crystal & symmetry & theory & phonon energy at 50% accumulation of the 77 K electrical resistivity [meV] \\
\hline
SnLu3C & Pm-3m & PBEsol + SOC & 11 \\